Within r2SCAN+SOC, Zn2Cu3Ge [R-3m] is found to have an average volume per atom of 13.4 A^3/atom.
Within r2SCAN, Al1 Bi1 Hf1 [P4/nmm] is found to have a lowest ω_opt(Γ) (< 0 if imaginary) of 53.16 cm⁻¹.
Within r2SCAN, Al1 Cu1 Hf2 [Pmmm] is found to have an average volume per atom of 17.6 A^3/atom.
Within PET-OMat-S (machine-learned potential), B1 Fe1 [Cmcm] is found to have a formation energy of -0.38 eV/atom. In experiments on B1 Fe1 (Pnma), the formation enthalpy is -71.13 kJ/mol (298 K).
ordered In0.5Ga0.125Al0.375As [I-4m2] was studied in PBEsol, where its elastic stiffness c13 equals 48.67 GPa, its elastic stiffness c33 equals 90.85 GPa, its elastic stiffness c44 equals 42.32 GPa, its Poisson's ratio (Hill) equals 0.281, its HV (empirical estimate) equals 4.902 GPa and its polycrystalline P-wave velocity equals 4.635 km/s.
Within PBEsol, ordered Cs0.5Rb0.5CaSb [P4mm] is found to have an εs of 11.7.
Within vdW-DF-C09, F6 Ni1 Sn1 [R-3] (-3% axial strain in the [0001] direction) (remark: doubtful: it relaxed to a cell whose proportions differ from the given one's by over 8%) is found to have a maximum site-projected spin moment of 1.660 μ_B, a strain energy per atom of 2.024 meV per atom and a uniaxial stress (tension positive) of -1.800 GPa.
Within r2SCAN, BaSr3Ca2S6 [Cm] is found to have a calculated density of 3.455 g/cm³, a mean nearest-neighbor separation of 2.952 Å, an a-axis length of 22.06 Å, a b-axis lattice constant of 4.233 Å, a unit-cell edge length c of 7.343 Å and an interaxial angle β in the conventional cell of 109.4 deg.
Within PBEsol, AgH3NI [P21/m] is found to have a formation energy of -0.40 eV/atom.
Ga1 In2 P3 [P3m1] (-1.5% isotropic strain within the (0001) plane) was studied in PET-OMat-S (machine-learned potential), where its strain energy per atom equals 4.795 meV per atom and its mean in-plane stress (negative in compression) equals -2.135 GPa.
S4 Sc2 Sr1 [I422] was studied in PBEsol, where its effective mass of electrons equals 0.82 m_e.
Within PBEsol, TiIrCu2 [P4/mmm] is found to have a resistivity ρ at 300 K of 28.4 μΩ-cm.
Hf1 S1 [I41md] (-1% isotropic strain within the (001) plane) was studied in PBEsol (remark: without LO-TO splitting), where its highest-frequency Γ mode without LO–TO splitting equals 363 cm⁻¹.
Ag1 Bi2 Cu1 In2 [F222] was studied in HSE06 (remark: doubtful: it relaxed to a cell whose proportions differ from the given one's by over 8%), where its density of electronic states g(E) within roughly 0.2 eV on either side of the Fermi level equals 0.315 states/eV per atom.
Within r2SCAN+SOC, Mg2ZnAl6 [C2/m] is found to have a calculated VBM–CBM gap of 0.00 eV.
Within r2SCAN, Bi1 O2 Y2 [I4/mmm] is found to have a density of electronic states g(E) within roughly 0.2 eV on either side of the Fermi level of 0.118 states/eV per atom.